First-principles data

Ta3Hf2N5 (space group R-3m) by PBEsol => mean atomic volume 11 Å^3/atom